Calculated properties

α-cristobalite SiO2(101) with 4.9 single silanols per nm², band of the Si-O stretch of OH bonded to Hf and Si (mixed with the torsion of OH bonded to Si; 2 modes per cell) at the reacting site before the step Hf-O-H* + AlMe3 → Hf-O-AlMe2* + CH4 (earlier: HfCl4 binds at O-H and loses Cl as HCl, then H2O replaces the grafted group's Cl with OH, releasing HCl (three times)), 1.6 nm² cell
functional: DFT-PBEsol
remark: not checked against measurements
per-cell infrared absorption intensity for light polarized normal to the surface: 43 km/mol

clean Ir(111) surface, band of the bend of CH bonded to two C, Ir and Pt (mixed with the bend of CH bonded to two C and Pt; twist of CH2 bonded to C and Ir; the 2nd highest in wavenumber of 5 such; one mode per cell) at the reacting site after the step Pt(MeCp)Me3 → C9H15Pt* + H* (Pt(MeCp)Me3 dissociates at a C-H bond of the ring's methyl), cell area 1.0 nm²
functional: DFT-PBEsol
remark: not checked against measurements; the product may have lower forms
per-cell infrared absorption intensity for light polarized normal to the surface: 0.0 km/mol

otherwise H-covered Si(110), band of the Ge-H stretch of GeH bonded to Ge and two Si (one mode per cell) at the reacting site after the step PH3(g) → PH2* + H* (at two bonded surface atoms (bare Ge and bare Ge)), 1.3 nm² cell
functional: DFT-PBEsol
remark: not checked against measurements; the product may have lower forms; rough, from few k-points
IR intensity per cell summed over both in-plane directions: 130 km/mol

amorphous InGaZnO4 with 6.9 OH/nm², band of the antisymmetric deformation of CH3 bonded to C (6 modes per cell) at the reacting site before the step O-SiH2(NHtBu)* + H2O → O-SiH2(OH)* + tBuNH2 (earlier: SiH2(NHtBu)2 binds at O-H and loses NHtBu as tBuNH2), cell area 1.2 nm²
functional: DFT-PBEsol
remark: not checked against measurements; one small patch, and a learned potential made the glass
per-cell infrared absorption intensity for light polarized normal to the surface: 12 km/mol

hydroxylated monoclinic HfO2(-111) with terminal and bridging OH densities of 2.3 and 2.3 nm⁻² respectively, band of the symmetric Hf-O stretch of O bonded to two Hf and Mo (mixed with the antisymmetric Mo-F stretch of F bonded to Hf and Mo; Hf-O stretch of OH bonded to two Hf; one mode per cell) at the reacting site before the step O-MoF5* + H2O → O-MoF4(OH)* + HF (earlier: MoF6 binds at O-H and loses F as HF), cell area 1.3 nm²
functional: r2SCAN+rVV10
remark: not checked against measurements; other bonds also changed, which the equation doesn't show; less sure, as it couples to atoms that were held
per-cell infrared absorption intensity for light polarized normal to the surface: 0.0 km/mol

amorphous Si3N4 surface carrying 4.3 × 10¹⁴ NH2/cm² and 4.3 × 10¹⁴ NH/cm², band of the symmetric C-H stretch of CH3 bonded to N (mixed with the C-H stretch of CH3 bonded to N; the lower in wavenumber of 2 such; 4 modes per cell) at the reacting site after the step N-H* + Hf(NMe2)4 → N-Hf(NMe2)3* + HNMe2, cell area 1.2 nm²
functional: DFT-PBEsol
remark: not checked against measurements; one small patch, and a learned potential made the glass; the product may have lower forms; rough, from few k-points
IR intensity per cell summed over both in-plane directions: 360 km/mol